Simulation summary

Calculations on MgAlGaO4 (space group Cm, no. 8) with rev-vdW-DF2 yield a calculated band gap of 3.3 eV. Calculations on the (010) surface of Fe6PdNi5 (space group Cmmm) (15.9 Å film) with EAM (force field) yield a surface energy of 1.7 J/m2.